Q: What does DFT-r2SCAN give for GeSi2 (P3m1) (remark: without LO-TO splitting)?
A: The top optical phonon is 497 cm⁻¹.

Task: estimate the BEEF-vdW result for C40 molybdenum disilicide (+1.2% isotropic strain within the (10-10) plane).
Answer: energy relative to the unstrained cell 5.575 meV/atom and mean in-plane stress, positive in tension 5.619 GPa

Q: What does BEEF-vdW give for GaHf3In2Ru6 (Immm)?
A: The energy of formation is -0.47 eV per atom.

Task: estimate the DFT-PBEsol result for AgGaPt2 (P4/mmm).
Answer: resistivity times mean free path, ρλ (mean over directions) 11.93 10⁻¹⁶ Ω m², resistivity times mean free path, ρλ (in the basal plane) 14.09 10⁻¹⁶ Ω m², resistivity times mean free path, ρλ (along c) 9.136 10⁻¹⁶ Ω m², Poisson's ratio (Hill average) 0.361, longitudinal speed of sound in a polycrystal 4.145 km/s and transverse speed of sound in a polycrystal 1.931 km/s

Task: estimate the DFT-r2SCAN result for LiSbTe2 (R-3m) (remark: without LO-TO splitting).
Answer: top optical phonon 206 cm⁻¹

Q: What does M05 give for Cu2TeBr6 (R-3) (-2.4% uniaxial strain along [1-100])?
A: The calculated smallest direct gap is 3.633 eV.

Q: What does DFT-HSE06 give for Cu2InPd2Sn (I4mm)?
A: The lowest optical phonon at the zone centre (negative if imaginary) is 66.87 cm⁻¹.

Q: What does PET-OMat-S (machine-learned potential) give for Ag9Li (P4/mmm)?
A: The shear modulus (Hill average) is 20.63 GPa, the Young's modulus (Hill average) is 56.43 GPa, the elastic constant C11 is 107.4 GPa, the elastic constant C12 is 49.83 GPa, the elastic constant C13 is 65.59 GPa and the elastic constant C33 is 72.98 GPa.

Task: estimate the optB88-vdW result for HfMoRhZr (P4mm) (at a pressure of 9 GPa).
Answer: density of states within about 0.2 eV of the Fermi level 0.835 states/eV per atom and mean Fermi velocity 3.352 10⁵ m/s

Task: estimate the DFT-r2SCAN result for orthorhombic copper germanide (-0.5% uniaxial strain parallel to [001]).
Answer: longest distance from Cu to its first shell of neighbours 2.656 Å and mean transverse strain 0.193 %

Q: What does DFT-PBEsol give for Al4As4GaInP2 (Cm) (remark: without LO-TO splitting)?
A: The top optical phonon is 430 cm⁻¹.

Q: What does HSE06+D3(BJ) give for ordered In0.25Al0.25Ga0.5Te0.25Se0.75 (Cm)?
A: The lowest optical phonon at the zone centre (negative if imaginary) is 48.04 cm⁻¹.

Task: estimate the PET-MAD-S 1.6 (machine-learned potential) result for ordered InP0.2As0.4Sb0.4 (C2/m).
Answer: bulk modulus 56 GPa

Task: estimate the MACE-MPA-0+D3(BJ) (machine-learned potential) result for 2-manganese tetraphosphide ((010) in-plane biaxial strain of +2%, no out-of-plane cell relaxation).
Answer: energy relative to the unstrained cell 14.68 meV/atom and mean in-plane stress, positive in tension 8.029 GPa

Q: What does DFT-PBEsol give for Cd2PbRb2Se4 (C2/m) (+3% uniaxial strain parallel to [010]) (remark: without LO-TO splitting)?
A: The top optical phonon is 197 cm⁻¹.

Task: estimate the DFT (LDA) result for ordered NaCaAs0.5P0.5 (P-4m2) (remark: doubtful).
Answer: hole mass (harmonic mean over directions) 2.415 m_e